crystal  symmetry  case  method  wave-like tunneling fraction of κL at room temperature from the Boltzmann transport equation with a machine learning potential and one element's atomic mass altered [%]  Γ_4ph/Γ_total of heat-carrying modes (300 K, MLIP-based BTE, modified mass for one element) [%]  Λ50 at room temperature (phonon BTE, MLIP, mass of one element changed) [nm]  a-axis phonon thermal conductivity κph at room temperature (Boltzmann transport, machine-learned force field, one element's mass artificially changed) [W/mK]  κL along b at room temperature (BTE, MLIP, one element's mass modified) [W/mK]  phonon thermal conductivity in the c direction at room temperature from the Boltzmann transport equation using a machine-learned interatomic potential, with one element's mass altered [W/mK]
La2O2S  P-3m1, trigonal  temperature: 300, mass of: S, mass: 244.0  Boltzmann equation in PET-MAD, on a structure that the potential relaxed and DFT didn't, with S's mass set to 244  1.38  5.5  37.2  6.43  6.43  5.50